DFT results

Formula; System; Method; Remark; Result
Si(100)-(2×1), with one H on each dimer atom, then modified (added HCl: 2.5 per nm²); recoil ejection of SiHCl2 from the surface, kick along the outward normal to the group SiHCl2 as a whole, which has 1 Si-Si bond to the surface and whose Si lies 1.08 Å below the highest atom, 1.18 nm² cell at 0 K; r2SCAN; this method missed its lab check on differences between elements' cohesive energies; frozen-geometry removal energy E_rem of neutral SiHCl2 2.90 eV
Si0.5Ge0.5(100)-(2×1), with one H on each dimer atom, then modified (H replaced by Cl: 6.5 per nm²); recoil ejection of Cl from the surface, kick along the outward normal to the Cl atom, which has 1 Cl-Ge bond to the surface and is outermost, 1.22 nm² cell at 0 K; HSE06 on r2SCAN geometries; not checked against measurements; energy to remove a neutral Cl atom to infinity without relaxation 3.54 eV